Simulation summary

We ran HSE06 on TlLa<sub>3</sub>O<sub>6</sub> in Cmc2<sub>1</sub>, orthorhombic and found that its calculated band gap E<sub>g</sub> is 3.16 eV. We ran HSE06 on BeSnN<sub>2</sub> in I-42d, tetragonal and found that its calculated band gap E<sub>g</sub> is 2.45 eV. When In<sub>3</sub>AlSb<sub>4</sub> in P-43m, cubic is calculated with r²SCAN+rVV10, the calculated band gap E<sub>g</sub> is 0.00 eV. We ran HSE06 on ScAl<sub>2</sub>CON in R3m, rhombohedral and found that its calculated band gap E<sub>g</sub> is 2.19 eV. When Nd<sub>2</sub>GaTe in Cmcm, orthorhombic is calculated with r²SCAN (remark: 4f levels left out), the calculated band gap E<sub>g</sub> is 0.00 eV. When AlAsO4 in I-4 is calculated with HSE06, the calculated band gap E<sub>g</sub> is 6.61 eV. We ran GW (G₀W₀@HSE06) on 19H-carborundum and found that its calculated band gap E<sub>g</sub> is 3.43 eV. Experimentally, SiC (6H, P63mc) has a band gap of 3.0 eV (298 K). We ran HSE06 on AgAsSe in Pnma, orthorhombic and found that its calculated band gap E<sub>g</sub> is 0.00 eV. When MnC4H2N8·6H2O in P-1, #2 is calculated with HSE06, the calculated band gap E<sub>g</sub> is 2.14 eV. We ran r²SCAN on NaBiO2 in C2/c and found that its calculated band gap E<sub>g</sub> is 1.50 eV. When CrOF in Pmn2<sub>1</sub>, orthorhombic is calculated with HSE06+D3, the calculated band gap E<sub>g</sub> is 3.92 eV. When Fe<sub>3</sub>GaSi<sub>2</sub> in P2<sub>1</sub>2<sub>1</sub>2<sub>1</sub>, orthorhombic is calculated with r²SCAN, the calculated band gap E<sub>g</sub> is 0.00 eV. When SrCoRuO<sub>5</sub> in P2<sub>1</sub>/c, monoclinic is calculated with HSE06, the calculated band gap E<sub>g</sub> is 1.96 eV. We ran HSE06 on MgBe<sub>2</sub>Se<sub>3</sub> in Fdd2, orthorhombic and found that its calculated band gap E<sub>g</sub> is 3.58 eV. We ran r²SCAN+U on CrTiSbO6 in P42nm and found that its calculated band gap E<sub>g</sub> is 2.13 eV. When Rb<sub>2</sub>LiVS<sub>4</sub> in Fddd, orthorhombic is calculated with r²SCAN, the calculated band gap E<sub>g</sub> is 1.84 eV. When Cu<sub>2</sub>AlS<sub>3</sub> in Cc, monoclinic is calculated with HSE06, the calculated band gap E<sub>g</sub> is 0.00 eV. We ran HSE06 on CsAsTeO<sub>6</sub> in P312, trigonal and found that its calculated band gap E<sub>g</sub> is 4.79 eV. We ran HSE06 on Kurrol's salt (sodium metaphosphate) in P2<sub>1</sub>/c, monoclinic and found that its calculated band gap E<sub>g</sub> is 7.06 eV. We ran HSE06 on LiSrSb in Pnma, orthorhombic and found that its calculated band gap E<sub>g</sub> is 1.20 eV. When CaHgSe2 in Pmn21 is calculated with HSE06, the calculated band gap E<sub>g</sub> is 1.61 eV. We ran HSE06 on Ba<sub>3</sub>Y<sub>2</sub>Cu<sub>2</sub>PtO<sub>10</sub> in C2/m, monoclinic and found that its calculated band gap E<sub>g</sub> is 3.48 eV. When KSc2F7 in Cmmm is calculated with HSE06, the calculated band gap E<sub>g</sub> is 8.34 eV. We ran QSGW on anti-K2NiF4-type Sr<sub>4</sub>P<sub>2</sub>O and found that its calculated band gap E<sub>g</sub> is 2.86 eV. We ran r²SCAN+rVV10 on CAsON2S2F5 in P21/c and found that its calculated band gap E<sub>g</sub> is 3.00 eV. When SnSb<sub>2</sub>Te<sub>3</sub> in P3m1, trigonal is calculated with HSE06, the calculated band gap E<sub>g</sub> is 0.00 eV. We ran HSE06 on K<sub>2</sub>LiVO<sub>4</sub> in C2/m, monoclinic and found that its calculated band gap E<sub>g</sub> is 5.65 eV. When K<sub>6</sub>CuSi<sub>2</sub>O<sub>8</sub> in P-1, triclinic is calculated with HSE06, the calculated band gap E<sub>g</sub> is 3.81 eV. When Sb<sub>2</sub>OSe<sub>2</sub> in C2/m, monoclinic is calculated with r²SCAN+rVV10, the calculated band gap E<sub>g</sub> is 1.08 eV. We ran optB86b-vdW on TbThC in R3m, rhombohedral (remark: 4f levels left out) and found that its calculated band gap E<sub>g</sub> is 0.00 eV. When Ga8O5(BO4)(BO3)3 in Cm is calculated with DD-RSH-CAM with spin-orbit coupling, the calculated band gap E<sub>g</sub> is 7.06 eV. Measurements on Ga8O5(BO4)(BO3)3 (C2/m) find a band gap of 4.46 eV (powder, sol-gel synthesis). When sodium pentafluorotellurate(IV) in Pbcm, orthorhombic is calculated with HSE06, the calculated band gap E<sub>g</sub> is 6.59 eV.